Simulation summary

Cd3ZnSe2Te2 (Pmm2), neutral Zn_{Cd} center (site 3 of 3), 32-site supercell, all Δμ = 0 relative to the elemental phases by r2SCAN+SOC (remark: doubtful: it includes the strain energy of another functional's geometry) => formation energy E_f 0.03 eV
CdHg2Te3 (Pmm2), neutral V_{Cd} center, 24-site supercell, all Δμ = 0 relative to the elemental phases by PBEsol => formation energy E_f 2.06 eV